a-InGaZnO4 at a low density of 5.53 g/cm³, Zn atom (bonded to 4 O; 2.81 Å from the defect) at interstitial H (charge +1; as a hydroxyl; nearest metals Zn at 2.3 Å, Ga at 2.4 Å, Zn at 2.8 Å, Zn at 2.9 Å and Zn at 3.1 Å)
functional: HSE06 on r²SCAN geometries
remark: such values missed their lab check; a learned potential made the glass
⁶⁷Zn quadrupolar coupling constant C_Q: 14.2 MHz

amorphous In-Ga-Zn oxide (In:Ga:Zn = 1:3:2), Zn atom (bonded to 5 O; 2.85 Å from the defect) at interstitial H (charge -1; as H on metal; nearest metals Zn at 1.8 Å, In at 1.8 Å, Ga at 2.6 Å, Zn at 2.9 Å and Zn at 3.0 Å)
functional: r²SCAN
remark: such values missed their lab check; a learned potential made the glass; usually not the lowest form at this charge
⁶⁷Zn quadrupolar coupling constant C_Q: -20.5 MHz
ηQ: 0.26

amorphous In-Ga-Zn oxide (In:Ga:Zn = 1:1:2), Zn atom (bonded to 3 O; to 4 O without the defect; 3.17 Å from the defect) at interstitial H (charge -1; as a hydroxyl; nearest metals Zn at 2.5 Å, Zn at 2.5 Å, Zn at 2.6 Å, Ga at 2.7 Å and In at 2.8 Å)
functional: HSE06 on r²SCAN geometries
remark: such values missed their lab check; a learned potential made the glass; metals trap two of the electrons, and in HSE06 such forms are almost never as stable as charge +1; includes a lasting rearrangement of the glass
⁶⁷Zn quadrupolar coupling constant C_Q: -19.7 MHz

amorphous ternary oxide containing gallium and zinc in a mole ratio of 1 to 5, Zn atom (bonded to 4 O; 3.66 Å from the defect) at interstitial H (charge -1; as H on metal; nearest metals Ga at 1.6 Å, Zn at 2.0 Å, Zn at 2.8 Å, Zn at 2.9 Å and Zn at 3.1 Å)
functional: HSE06 on r²SCAN geometries
remark: such values missed their lab check; a learned potential made the glass; usually not the lowest form at this charge; includes a lasting rearrangement of the glass
⁶⁷Zn quadrupolar coupling constant C_Q: -14.6 MHz

a-In–Ga–Zn–O with cation ratio In:Ga:Zn = 1:1:4, Zn atom (bonded to 4 O; 3.90 Å from the defect) at an O vacancy (charge 0; the missing O was bonded to 1 In, 1 Ga and 1 Zn; nearest metals Ga at 1.4 Å, Zn at 1.5 Å, In at 2.8 Å, Ga at 3.3 Å and Zn at 3.5 Å)
functional: HSE06 on r²SCAN geometries
remark: such values missed their lab check; a learned potential made the glass
⁶⁷Zn quadrupolar coupling constant C_Q: -16.2 MHz

a-In–Ga–Zn–O with cation ratio In:Ga:Zn = 1:3:6, Zn atom (bonded to 4 O; 3.48 Å from the defect) at an O vacancy (charge +2; the missing O was bonded to 2 Ga and 1 Zn; nearest metals Ga at 1.8 Å, Zn at 2.0 Å, Ga at 2.7 Å, Zn at 3.0 Å and Zn at 3.5 Å)
functional: HSE06 on r²SCAN geometries
remark: such values missed their lab check; a learned potential made the glass; includes a lasting rearrangement of the glass; the sign means little, as η is near 1
⁶⁷Zn quadrupolar coupling constant C_Q: 21.4 MHz

amorphous ternary oxide containing indium and zinc in a mole ratio of 2 to 1, Zn atom (bonded to 4 O at 1.96 to 2.07 Å), pristine, quenched model 1
functional: r²SCAN
remark: such values missed their lab check; a learned potential made the glass
⁶⁷Zn quadrupolar coupling constant C_Q: 19.8 MHz
ηQ: 0.88

a-In–Ga–Zn–O with cation ratio In:Ga:Zn = 2:1:2, Zn atom (bonded to 4 O; 2.98 Å from the defect) at interstitial H (charge -1; as H on metal; nearest metals Ga at 1.7 Å, Ga at 1.8 Å, In at 2.7 Å, Zn at 3.0 Å and Ga at 3.3 Å)
functional: LAK on r²SCAN geometries
remark: such values missed their lab check; a learned potential made the glass; usually not the lowest form at this charge
⁶⁷Zn quadrupolar coupling constant C_Q: -30.3 MHz

a-In–Ga–Zn–O with cation ratio In:Ga:Zn = 2:1:3, Zn atom (bonded to 4 O at 1.92 to 2.05 Å), pristine, quenched model 1
functional: LAK on r²SCAN geometries
remark: such values missed their lab check; a learned potential made the glass
⁶⁷Zn quadrupolar coupling constant C_Q: 21.8 MHz

amorphous In-Zn oxide (In:Zn = 1:1), Zn atom (bonded to 5 O; 3.98 Å from the defect) at interstitial H (charge -1; as H on metal; nearest metals Zn at 1.8 Å, In at 1.9 Å, Zn at 2.0 Å, Zn at 3.0 Å and In at 3.1 Å)
functional: r²SCAN
remark: such values missed their lab check; a learned potential made the glass; it may ionize in a larger cell; usually not the lowest form at this charge; the sign means little, as η is near 1
⁶⁷Zn quadrupolar coupling constant C_Q: -15.5 MHz
ηQ: 0.97

amorphous ternary oxide containing indium and zinc in a mole ratio of 1 to 5, Zn atom (bonded to 4 O; 2.38 Å from the defect) at an O vacancy holding two H (charge +2; as one H on metal and a hydroxyl; the missing O was bonded to 1 In and 3 Zn; nearest metals Zn at 1.9 Å, Zn at 2.2 Å, In at 2.3 Å, Zn at 2.8 Å and Zn at 3.1 Å)
functional: r²SCAN
remark: such values missed their lab check; a learned potential made the glass
⁶⁷Zn quadrupolar coupling constant C_Q: 20.0 MHz
ηQ: 0.57

a-In–Ga–Zn–O with cation ratio In:Ga:Zn = 5:1:6, Zn atom (bonded to 4 O at 1.90 to 2.04 Å) (the lower in coupling of 2 such), pristine, quenched model 4
functional: LAK on r²SCAN geometries
remark: such values missed their lab check; a learned potential made the glass
⁶⁷Zn quadrupolar coupling constant C_Q: -21.1 MHz

amorphous ternary oxide containing gallium and zinc in a mole ratio of 1 to 2, Zn atom (bonded to 4 O; 3.20 Å from the defect) at interstitial H (charge -1; as H on metal; nearest metals Zn at 1.6 Å, Zn at 1.8 Å, Zn at 2.8 Å, Zn at 3.2 Å and Ga at 3.3 Å)
functional: HSE06 on r²SCAN geometries
remark: such values missed their lab check; a learned potential made the glass; usually not the lowest form at this charge; includes a lasting rearrangement of the glass
⁶⁷Zn quadrupolar coupling constant C_Q: -17.6 MHz

amorphous ternary oxide containing indium and zinc in a mole ratio of 1 to 3, Zn atom (bonded to 4 O; to 5 O without the defect; 2.33 Å from the defect) at interstitial H (charge -1; as a hydroxyl; nearest metals Zn at 2.2 Å, Zn at 2.3 Å, Zn at 2.4 Å, Zn at 2.6 Å and In at 2.8 Å)
functional: HSE06 on r²SCAN geometries
remark: such values missed their lab check; a learned potential made the glass; it may ionize in a larger cell; metals trap two of the electrons, and in HSE06 such forms are almost never as stable as charge +1
⁶⁷Zn quadrupolar coupling constant C_Q: 15.3 MHz

a-In–Ga–Zn–O with cation ratio In:Ga:Zn = 3:1:2, Zn atom (bonded to 4 O at 1.91 to 2.05 Å), pristine, quenched model 7
functional: r²SCAN with semicore states
remark: such values missed their lab check; a learned potential made the glass
⁶⁷Zn quadrupolar coupling constant C_Q: 33.9 MHz